DFT results

| formula | system | functional | remark | result |
|---|---|---|---|---|
| Cu_5 cluster on α-cristobalite SiO₂(101) with 4.9 single silanols per nm² | lowest-energy geometry found, no chemical reaction with the support | rev-vdW-DF2 | the same calculation in r2SCAN+rVV10 missed its lab check; may include a change of the surface itself; the flat form isn't level | binding energy per atom relative to isolated adatoms (positive = bound) 1.45 eV; detachment energy of one atom to an isolated adatom 1.68 eV; formation energy per atom with respect to bulk metal 1.68 eV; cluster binding energy per atom with respect to atoms in vacuum (> 0 if bound) 1.92 eV; fragmentation energy into adsorbed clusters of 3 and 2 atoms 1.41 eV |
| bare Ru(0001) | reaction Hf(NMe2)4 → C8H23HfN4* + H* (by C-H scission; Hf(NMe2)4 = tetrakis(dimethylamido)hafnium) at a full inhibitor layer of butanal (bound by butanal → C4H7O* + ½ H2; 3.8 per nm²), less one molecule per cell,, 1.57 nm² cell | r2SCAN+rVV10 | - | partial charge of the reacting Ru atom at the transition state from Bader analysis 0.08 e; partial charge of the reacting C atom at the transition state from Bader analysis 0.24 e; partial charge of the reacting H atom at the transition state from Bader analysis -0.07 e |